Computed values

UZr3Tc4 (Pmmm) by r²SCAN => net moment 0.0 μB per atom
YMnO3 (P63cm) by GGA-PBEsol => bulk modulus 165 GPa
Cd2SnSe4 (Imma) by r2SCAN+rVV10 => energy of formation -0.6 eV per atom
Sr3Zr2O7 (I4/mmm) by HSE => calculated band gap 4.8 eV